First-principles data

## SrLaAsTe [P4/nmm]
r²SCAN+rVV10 results
formation energy from the elements: -1.87 eV/atom

## Cs4Si5P4S6 [I-4, No. 82]
r²SCAN+rVV10 results
formation energy from the elements: -0.82 eV/atom

## EuSO4 [I-42m]
r²SCAN+rVV10 results
maximum on-site magnetic moment: 6.79 μB
μ_0M: 0.98 T
energetic preference for ferromagnetism over the lowest-lying alternative ordering: 1 meV per magnetic atom

## RbCr2F6 [Fd-3m, No. 227]
PBE results
calculated density: 3.45 g/cm^3
ΔE vs. competing phases: 19 meV/atom
E_coh per atom: 4.38 eV/atom
Fermi-level density of states: 0.37 per eV per atom

## TaPtB [Cmcm, No. 63]
r2SCAN results
calculated density: 17.02 g/cm^3
ΔE vs. competing phases: 2 meV/atom
E_coh per atom: 7.39 eV/atom
Fermi-level density of states: 0.29 per eV per atom

## GeReO4 [C2/m]
r2SCAN results
calculated density: 8.83 g/cm^3
ΔE vs. competing phases: 64 meV/atom
E_coh per atom: 5.46 eV/atom

## NaSr2LaSe4 [Cmmm, No. 65]
r2SCAN results
mean atomic volume: 30.0 Å³/atom

## Li3BN2 [C2/c, No. 15]
r²SCAN+rVV10 results
theoretical bandgap energy: 3.69 eV